First-principles data

tetragonal ordered SrSe0.8Te0.2 (I4/m) / GW (G₀W₀@r2SCAN) / calculated minimum direct band gap 3.789 eV
orthorhombic magnesium tin oxide MgSn2O3 (Pmmn), two-dimensional crystal, 1 monolayer / PET-OMAD-S+D3(BJ) (machine-learned potential) / cleaving energy 0.64 J/m^2